Simulation summary

[r2SCAN meta-GGA] FeTh2S5 in C2/c: theoretical electronic band gap = 0.94 eV
[r2SCAN meta-GGA] MnSc2S4 in Fd-3m: one-dimensional rms displacement of Mn atoms at 298 K = 0.097 angstrom, one-dimensional rms displacement of Sc atoms at 298 K = 0.093 angstrom, one-dimensional rms displacement of S atoms at 298 K = 0.092 angstrom
[r2SCAN+rVV10] Ba3Ge2N2 in P2_1/m: RMS atomic displacement (Ba, a axis, 298 K) = 0.098 angstrom, b-axis RMS displacement of Ba at 298 K = 0.103 angstrom, Ba c-axis RMS displacement at 298 K = 0.096 angstrom, RMS atomic displacement (Ge, a axis, 298 K) = 0.102 angstrom, b-axis RMS displacement of Ge at 298 K = 0.107 angstrom, Ge c-axis RMS displacement at 298 K = 0.101 angstrom
[r2SCAN+rVV10] La3MnAlSe7 in P6_3, T = 600 K: cubic anharmonicity of the forces at classical thermal amplitudes as a percentage of the harmonic term = 25, percentage contribution of four-phonon processes to the scattering of heat-carrying phonons = 11, wave-like tunneling share of κL in percent = 33